Calculated properties

At the PBEsol level, TiCoPtGa (I-4m2) shows a density of states within about 0.2 eV of the Fermi level of 0.453 states/eV per atom, a mean Fermi velocity of 2.167 10⁵ m/s, a shear modulus (Hill average) of 73.78 GPa, a Young's modulus (Hill average) of 198.2 GPa, an elastic constant C11 of 255.9 GPa and an elastic constant C12 of 199.4 GPa. At the HSE06 level, the (100) surface of BaMg2AgGa (I4mm) (7.0 Å film) (remark: doubtful: it includes the strain energy of another functional's geometry) shows a surface energy of 0.73 J/m2. According to r2SCAN, As substituting for Si (site 4 of 11) in Si11C (P3m1) (9.09% As) has a density of states within about 0.4 eV of the Fermi level of 0.264 states/eV per atom. At the PBE0-1/3 level, Pb₂Sn₂SeS₂Te (Amm2) (remark: doubtful: it includes the strain energy of another functional's geometry) shows an energy of mixing from Pb2Sn2S3Te and Pb2Sn2Se3Te in the Amm2 structure of 4.865 meV/atom.